With r2SCAN+rVV10, we obtain for ZnCdBa2Sb2F2 [P-4m2] a first-neighbor distance r(Ba–F) of 2.66 angstrom, a first-neighbor distance r(Cd–Sb) of 2.84 angstrom and a first-neighbor distance r(Zn–Sb) of 2.84 angstrom.
Calculations on LaZnGa [P63/mmc] with r2SCAN yield a B_0 of 66 GPa.
Calculations on Ba4As2BrCl [P2/m] with r2SCAN+SOC yield a SOC-induced valence-band spin splitting of 0.00 meV, a k-linear spin-splitting coefficient of the valence band of 0.00 eV Å, a spin-orbit-induced spin splitting in the conduction band of 0.00 meV and a spin-splitting parameter α of the conduction band of 0.00 eV Å.
Calculations on PuCs2O3 [Cmc2_1] with r2SCAN yield a size of the spin moment per plutonium atom with spin-orbit interaction included of 3.06 μ_B.
With r2SCAN, we obtain for MgHfZnIn [Pmmm] a Hf NQCC (absolute value) of 328 MHz, a maximum hafnium nuclear quadrupole resonance (NQR) frequency of 64.3 MHz, a principal EFG component V_zz at the Zn site of 5.27 ×10²¹ V/m², a Zn-site field-gradient asymmetry parameter of 0.64, a Zn NQCC (absolute value) of 15.5 MHz and a maximum zinc nuclear quadrupole resonance (NQR) frequency of 4.36 MHz.
With r2SCAN+rVV10, we obtain for U3CeTl4S12 [Im-3m] a 6s orbital population per Tl atom (occupied states) of 2.0, a VBM-referenced center of mass of the occupied Tl 6s partial DOS of -4.21 eV, a 6p orbital population per Tl atom (occupied states) of 0.6, a 5d orbital population per Ce atom (occupied states) of 2.2, a 4f orbital population per Ce atom (occupied states) of 1.0 and a VBM-referenced center of mass of the occupied Ce 4f partial DOS of -1.31 eV.
Calculations on MnFrSe2 [C2/c] with r2SCAN+rVV10 yield a first-neighbor distance r(Mn–Se) of 2.39 angstrom and a first-neighbor distance r(Fr–Se) of 3.74 angstrom.
Calculations on FeUSi [Pnma] with r2SCAN yield a net magnetization of 0.2 μB/atom.
Calculations on ordered Zr0.5Ti0.5Si [Pmn2_1] with r2SCAN yield a L* of 75, a color coordinate a* of 0.00, a CIELAB b* (+ yellow, − blue) of 5 and a C* (CIELAB color) of 5.
With r2SCAN, we obtain for AuNb4 [Fmmm] an interband part of Im ε(ω) at a photon energy of 0.5 eV of 109, an interband part of Im ε(ω) at a photon energy of 0.75 eV of 70, an interband part of Im ε(ω) at a photon energy of 1 eV of 52, an interband part of Im ε(ω) at a photon energy of 1.25 eV of 41, an interband part of Im ε(ω) at a photon energy of 1.5 eV of 36 and an interband part of Im ε(ω) at a photon energy of 2 eV of 21.
Calculations on Y4CBiSb [Cmcm] with r2SCAN+rVV10 yield a B_0 of 71 GPa.
Calculations on Ga2CuPt2La [Cmmm] with r2SCAN yield a Cu NQCC (absolute value) of 6.39 MHz, a maximum copper nuclear quadrupole resonance (NQR) frequency of 3.60 MHz, a principal EFG component V_zz at the Ga site of -6.59 ×10²¹ V/m², a Ga-site field-gradient asymmetry parameter of 0.07, a Ga NQCC (absolute value) of 27.2 MHz and a maximum gallium nuclear quadrupole resonance (NQR) frequency of 13.6 MHz.